With HSE06, we obtain for actinium bromide (AcBr3) (No. 176) a calculated smallest direct gap of 5.201 eV.
Calculations on CrZr10Sb5 (No. 97) (+1% axial strain in the [110] direction) with PET-OMAD-S (machine-learned potential) yield a volume of 21.1 Å³/atom.